DFT results

PBE predicts that thortveitite-type yttrium disilicate (+1.5% strain along the [010] axis, no transverse cell relaxation) has a mean distance to the nearest neighbour of 1.763 Å, a shortest distance from Y to its first shell of neighbours of 2.278 Å and a longest distance from Y to its first shell of neighbours of 2.336 Å.